{"formula": "substitutional Zr at a site 3.7 Å below the Cu(110) surface", "xc": "rev-vdW-DF2", "z(Zr) − z(top atoms of clean surface) [Å]": -3.63, "Zr off-centering distance [Å]": 0.11, "distance from the zirconium atom to its nearest copper neighbor [Å]": 2.61, "Bader charge on Zr [e]": 1.36, "maximum host-atom displacement [Å]": 0.23}